DFT results

GGA-PBEsol gives Ca-site Sc in CaCr2O6 [C2/m] (1 of 4 replaced) a total spin magnetic moment of the cell of 9 μ_B and a maximum local spin moment of 1.142 μ_B.

r2SCAN+rVV10 gives Ru-site Re in O6Ru2Sr [P-31m] (1 of 6 replaced) a total spin magnetic moment of the cell of 1 μ_B and a maximum local spin moment of 1.546 μ_B.